DFT results

When NbWV₂O₈ [P2/m] (+1% [100] uniaxial strain) is calculated with PBE, the density of states within about 0.4 eV of the Fermi level is 0.495 states/eV per atom, the spin polarisation near the Fermi level is 68.84 %, the largest spin moment on one atom is 1.642 μB, the energy relative to the unstrained cell is 0.478 meV/atom and the uniaxial stress, positive in tension is 1.544 GPa.